Compound	Case	Functional	Remark	Transition-state energy (relative to the separated reactants) [eV]	Activation barrier (from the adsorbed state) [eV]	Shift of the transition-state energy by the inhibitor (inhibited less uninhibited surface, each at its best site) [eV]	Reaction energy (from the separated reactants to the adsorbed products) [eV]	Reaction energy (from the separated reactants to the separated products) [eV]
amorphous HfO2 with 6.7 OH per nm²	reaction O-H* + LaCp3 → O-La(C5H5)2* + CpH (LaCp3 = tris(cyclopentadienyl)lanthanum) at a full inhibitor layer of (dimethylamino)trimethylsilane (bound by SiMe3(NMe2) + H* → SiC3H9* + C2H7N; 2.5 per nm²), 1.19 nm² cell	r2SCAN+rVV10	not checked against measurements; one patch of a glass that a learned potential made	1.01	2.14	2.14	0.56	-0.17